At the PBEsol level, a neutral aluminum antisite on the ruthenium site (next to 8 Al, 1 Co and 5 Ru) in tetragonal Ru2CoCu2Al5 (No. 99) (40 atoms per supercell) shows an electronic DOS in a window of about ±0.4 eV centered on the Fermi energy of 0.298 states/eV per atom, a spin polarisation in the vicinity of the Fermi level of 1.33 %, a net μ_spin per cell of 1.679 μB and a maximum site-projected spin moment of 0.529 μB. According to r²SCAN+rVV10, monoclinic Co5IrPd6 (No. 8) (well-separated dopants) has an electronic DOS in a window of about ±0.4 eV centered on the Fermi energy of 0.813 states/eV per atom, a spin polarisation in the vicinity of the Fermi level of -55.50 %, a net μ_spin per cell of 26.34 μB and a maximum site-projected spin moment of 2.225 μB.